Simulation summary

Formula, Functional, Remark, "Energy per atom to add ML 2, referenced to strain-free bulk metal [eV]"
epitaxial Ta film lattice-matched in plane to bare cubic TaN(100), r2SCAN+rVV10, "this method missed its lab check on wetting; depends on the slab's thickness, as the crystal is unstable; includes a change of the substrate itself; a soft, vacancy-free slab, unlike the real crystal", -0.19